First-principles data

According to r2SCAN meta-GGA, Pd₁₂Mn₃Mo (space group P4/mmm) has an electrons per atom (filled shells, Mo 4d) of 5.0, a band centre from the Fermi level (filled shells, Mo 4d) of -3.12 eV, an electrons per atom (filled shells, Mn 3d) of 5.4, a band centre from the Fermi level (filled shells, Mn 3d) of -2.91 eV, an electrons per atom (filled shells, Pd 4d) of 9.3 and a band centre from the Fermi level (filled shells, Pd 4d) of -2.87 eV.

According to r2SCAN meta-GGA, InZnZr₆ (space group P4/mmm) has an absorption of a small sphere in water (400 to 700 nm) of 15 μm²/μm³ and an absorption of a small sphere in water (700 to 1350 nm) of 4.0 μm²/μm³.

According to r2SCAN meta-GGA, Y4Cu2AgAl (space group R-3m) has a mean Bader charge (Y) of 1.51 e, a mean Bader charge (Cu) of -1.40 e, a mean Bader charge (Ag) of -1.74 e and a mean Bader charge (Al) of -1.49 e.

According to r²SCAN+rVV10, CuInHfTe3 (space group P21/m) has an electron effective mass of 0.50 electron masses.